Calculated properties

formula  symmetry  functional  volume [Å³/atom]
LiVPd2  P4/mmm  PET-OMAD-S (machine-learned potential)  13.4